{"compound": "β-silicon nitride", "system": "substitutional Ge impurity at the Si site, charge -1, spin 1/2, about Cs symmetry, nucleus: Si with 4 N at 1.65 to 1.74 Å, 3.03 Å from the atom with the most spin, mean of 2 alike", "method": "r2SCAN on HSE06 geometries", "remark": "this charge is never the stable one", "net spin within the atom's Voronoi cell [electrons]": 0.031}
{"compound": "Na atom inserted into amorphous ZnSnO3", "system": "EF at midgap", "method": "DD-PBE0 on r2SCAN geometries", "remark": "not checked against measurements; a learned potential made the glass", "most stable charge state [e]": 1}
{"compound": "bare Si(100), with buckled dimers (p(2×2))", "system": "F atom (bonded to Si of the surface; one of 2 alike) of reacted octafluorocyclobutane (split into C4F6 (with no bond to the surface) and 2 × F (on Si)), coverage 0.85 per nm²", "method": "r2SCAN on r2SCAN+rVV10 geometries", "remark": "other products may be lower", "Bader charge on F in the ground state [e]": -0.86, "atoms-in-molecules (AIM) charge on F with the core vacancy present and its charge counted [e]": -0.05, "change in adsorbate Bader electron population from the ground state to the core-hole state (overestimates electron transfer)": 0.18, "range (max − min) of F 1s shifts over like atoms in the initial-state approximation [eV]": 0.34}
{"compound": "yttrium hexaboride", "space_group": "Pm-3m, No. 221", "system": "r2SCAN-optimized geometry", "method": "r2SCAN + Boltzmann transport with a constant mean free path", "remark": "this method missed its lab check", "ordinary Hall effect (OHE) coefficient at 295 K (weak field, negative for electrons) [×10⁻¹⁰ m³/C]": -2.29}
{"compound": "fluorinated α-Al2O3(0001), with 15.3 F per nm²", "system": "ligand transfer F* + SiCl4 → Cl* + SiFCl3, which hands Cl to a top Al atom (originally bonded to 3 O and 3 F; already with 1 Cl in place of as many F), 1.37 nm² cell", "method": "HSE06-D3(BJ)//r2SCAN+rVV10", "remark": "r2SCAN+rVV10 missed its lab check on barriers; a higher saddle may lie on the way; a surface atom is also pulled from its site", "Ea from the adsorbed state [eV]": 2.87, "energy of the TS referenced to the separated reactants [eV]": 2.42, "reverse reaction barrier with the products still adsorbed [eV]": 0.97, "overall barrier including desorption (largest rise from any state to a later one) [eV]": 2.87}
{"compound": "the reaction HCOOH* → COOH* + H* on Rh(111)", "method": "RPBE//rev-vdW-DF2", "remark": "not checked against measurements", "reaction energy for separately adsorbed reactants and products [eV]": -0.41}
{"compound": "low-density amorphous InGaZnO4 (4.75 g/cm³)", "system": "O atom (bonded to 2 In and 1 Ga; to 3 In and 1 Ga without the defect; 3.15 Å from the defect) at an O vacancy holding two H (charge 0; as two H on metals; the missing O was bonded to 2 In, 1 Ga and 1 Zn; nearest metals Zn at 2.0 Å, Ga at 2.4 Å, In at 2.5 Å, In at 2.5 Å and Ga at 3.3 Å)", "method": "LAK on r2SCAN geometries", "remark": "such values missed their lab check; a learned potential made the glass", "¹⁷O QCC (C_Q) [MHz]": 1.63}
{"compound": "interstitial H in non-crystalline In2O3", "system": "S6 (180-atom structural model)", "method": "HSE06 + transition-state theory with r2SCAN prefactors", "remark": "a learned potential made the glass; the activation energy is too high, to judge by measurements", "log10 D (cm²/s) at 100 °C, q = +1": -19.3, "log10 D (cm²/s) at 200 °C, q = +1": -15.6, "log10 D (cm²/s) at 300 °C, q = +1": -13.1, "log10 D (cm²/s) at 400 °C, q = +1": -11.4}
{"compound": "thermal ALD of NiAl on Al/Ni-terminated NiAl(110) from NiCl2, then Al(CH3)3", "system": "doses: 10 Pa for 2 s then 100 Pa for 10 s, with 5 s purges", "method": "a mean-field microkinetic model on RPBE//rev-vdW-DF2 (worse than guessing on published processes)", "remark": "this model missed its lab check; growth from the precursor alone may be false; saturation is unsure, as dense layers rebuild the surface; self-limited growth, off the film's composition, with solid C favoured; not yet steady", "net growth per cycle (GPC) of Al at 300 °C [atoms/nm²]": 0.00, "net growth per cycle (GPC) of Ni at 300 °C [atoms/nm²]": 0.84}
{"compound": "tungsten", "space_group": "Im-3m, No. 229", "system": "step edge parallel to [1-10] between (110) terraces, no reconstruction, monolayer-high, from the (3 3 -2) vicinal surface with 4.7 Å wide terraces", "method": "LDA on rescaled PBEsol geometries", "remark": "such dipoles came out smaller than the few measured ones", "dipole moment per step-edge period μ_step (positive for a work function decrease) [D]": 0.365}
{"compound": "gas-phase bond fission of GeCl2I2 yielding GeCl2I + I", "method": "ωB97M-V//ωB97X-D3(BJ)", "remark": "not checked against measurements", "bond dissociation energy at 0 K [eV]": 2.33}
{"compound": "FSG (SiOF) with 7 at.% F (modeled as Si36F8O68)", "system": "one H2O molecule, deepest energy well in a single cell, centered 2.64 Å from the closest atom of the undisturbed matrix, with a closest contact of 1.91 Å between H and O", "method": "r2SCAN+rVV10", "remark": "not checked against measurements; the glass is a bond-switching model", "incorporation energy relative to the isolated gas species (negative if bound) [eV]": -0.54, "ZPE correction to the solution energy [eV]": 0.10}